First-principles data

Formula  Symmetry  Functional  Result
Ba3In8Bi3  Immm  r2SCAN+rVV10  hyperbolic bandwidth 0.00 eV; interband ε2 averaged over 800–2500 nm 49
Na3Li3In2F12 garnet  -  r2SCAN  bulk elastic modulus 44 GPa
IrCu2Ga8  C2/m, #12  r2SCAN  occupation n_4p per Ga atom 2.1; Ga 4p-band center vs. EF (occupied states) -4.23 eV
FeRh5Ga4  P4/mmm, #123  r2SCAN  largest magnetic moment from the spin density integrated over an atomic sphere 3.40 μ_B